{"formula": "gas-phase reaction SiH2Cl2 + HF → SiH2FCl + HCl", "xc": "CCSD(T)//PBE0-D3(BJ)", "remark": "not checked against measurements; the barrier from the reactants' complex may be much higher", "one-step barrier height in enthalpy at 298 K with respect to the free reactants [kJ/mol]": 110.9}
{"formula": "gas-phase reaction Mo(MeCp)(CO)(NO) + SiH3OH → MoH(OSiH3)(MeCp)(CO)(NO)", "case": "second reactant: a molecular model of a lone silanol, in its smallest model; surface modeled: silica", "xc": "PBE0-D3(BJ)//ωB97X-D3(BJ)", "remark": "not checked against measurements", "enthalpy barrier at 298 K with respect to the free reactants on the singlet potential energy surface [kJ/mol]": -30.0}
{"formula": "silyl-transfer reaction MoO2Cl2 + SiHCl3 → MoO2(SiCl3)Cl + HCl in the gas phase", "xc": "ωB97M-V//ωB97X-D3(BJ)", "remark": "not checked against measurements", "enthalpy barrier at 298 K with respect to the free reactants on the singlet potential energy surface [kJ/mol]": 179.7}
{"formula": "gas-phase reaction GaBr3 + H2O → GaBr2(OH) + HBr", "xc": "r2SCAN-D4//ωB97M-V", "remark": "not checked against measurements; the saddle lies below the separated products; the barrier from the reactants' complex may be much higher", "one-step barrier height in enthalpy at 298 K with respect to the free reactants [kJ/mol]": 27.4}
{"formula": "the gas-phase reaction BF3 + H2O → BF2(OH) + HF", "xc": "r2SCAN-D4//PBE0-D3(BJ)", "remark": "not checked against measurements; the barrier from the reactants' complex may be much higher", "one-step barrier height in enthalpy at 298 K with respect to the free reactants [kJ/mol]": 51.5}
{"formula": "the gas-phase ligand exchange Ru(C2H5)Cp(CO)2 + AlH3 → RuHCp(CO)2 + AlH2(C2H5)", "xc": "PBE0-D3(BJ)//ωB97X-D3(BJ)", "remark": "not checked against measurements", "enthalpy barrier at 298 K with respect to the free reactants on the singlet potential energy surface [kJ/mol]": 89.4}
{"formula": "gas-phase reaction CF3CHCHC(CF3)O → CF2CCHC(CF3)O + HF", "xc": "RPBE//PBE0-D3(BJ)", "remark": "the same calculation in ωB97M-V missed its lab check on main-group barriers", "activation enthalpy at 298 K (one step) [kJ/mol]": 270.4}
{"formula": "the gas-phase reaction TiCp(OtBu)3 → TiCp(OH)(OtBu)2 + Me2C=CH2", "xc": "r2SCAN-D4//PBE0-D3(BJ)", "remark": "not checked against measurements", "enthalpy of activation at 298 K (one step) [kJ/mol]": 207.5}
{"formula": "homogeneous gas reaction SiBr4 + CH3 → SiBr3 + CH3Br (abstraction route)", "xc": "ωB97M-V//ωB97X-D3(BJ)", "remark": "this method missed its lab check on activation energies", "activation enthalpy ΔH‡ at 298 K for the doublet pathway from isolated reactants [kJ/mol]": 88.5}
{"formula": "gas-phase abstraction Ir(acac)(CO)2 + Cl → Ir(CH3C(O)CHC(CH2)O)(CO)2 + HCl", "case": "acac: acetylacetonate", "xc": "r2SCAN-D4//ωB97X-D3(BJ)", "remark": "the same calculation in ωB97M-V missed its lab check on activation energies", "activation enthalpy ΔH‡ at 298 K for the doublet pathway from isolated reactants [kJ/mol]": -47.2}
{"formula": "gas-phase reaction Pd(hfac)2 + HF → PdF(hfac) + Hhfac", "case": "hfac: hexafluoroacetylacetonato", "xc": "ωB97M(2)//PBE0-D3(BJ)", "remark": "not checked against measurements; the saddle lies below the separated products; the barrier from the reactants' complex may be much higher", "one-step barrier height in enthalpy at 298 K with respect to the free reactants [kJ/mol]": 73.9}
{"formula": "gas-phase ligand-exchange reaction Nb(CH3)3Cl2 + Si2H6 → NbH(CH3)3Cl + SiH3SiH2Cl", "xc": "PW6B95-D3(BJ)//ωB97X-D3(BJ)", "remark": "not checked against measurements", "enthalpy barrier at 298 K with respect to the free reactants on the singlet potential energy surface [kJ/mol]": 89.0}